When an isolated neutral N–Sr atom pair (lowest electronic state found, head-on collision, vs. center-of-mass energy) is calculated with scalar-relativistic CCSD(T) (remark: not checked against measurements; less sure, as one determinant describes the pair poorly), the minimum approach distance at an energy of 30 eV is 1.069 Å.
We ran DFT (r2SCAN) on the O-site N dopant in amorphous InGaZnO (In/Ga/Zn = 1/4/1) (EF = E_CBM, μ referenced to ½N2 and ½O2) (remark: a learned potential made the glass; not checked against measurements, and a related check on crystals missed; a single hole may be bound too weakly) and found that its root-mean-square deviation of the formation energy from its site average, charge 0 is 0.18 eV.
We ran ωB97M-V//ωB97X-D3(BJ) on gaseous MoSF3⁻ (triplet, anion of: trifluorosulfidomolybdenum) (remark: the singlet is spin-contaminated, so the true gap is probably about twice this) and found that its electronic energy of the singlet state with respect to the triplet state is 0.32 eV.
We ran r2SCAN+rVV10 on tricarbonyl(trimethylenemethane)ruthenium adsorbed on a full inhibitor layer of 1,2,4-triazole (bound by triazole → C2H3N3*; 3.8 per nm²), less one molecule per cell, on clean ruthenium (0001) surface (A = 1.57 nm² per cell) (remark: it binds more strongly between the inhibitors) and found that its closest H···Ru contact, H of the molecule to Ru of the surface is 2.65 Å, its precursor Ru height above the top non-hydrogen atom of the undisturbed layer is 2.7 Å and its net QTAIM (Bader) charge of the adsorbed species is -0.06 e.